Computed values

Task: estimate the PBEsol result for orthorhombic NiZrGe2 in Pmn21, no. 31 (-1% biaxial strain in the (010) plane).
Answer: density of states N(E) averaged over approximately EF ± 0.2 eV 0.382 states/eV per atom, total energy per atom referenced to zero strain 2.247 meV atom⁻¹ and average in-plane stress (tensile positive) -2.160 GPa

Task: estimate the LDA result for tetragonal lanthanum tetraboride (LaB4) in P4/mbm, no. 127.
Answer: E_f -0.59 eV atom⁻¹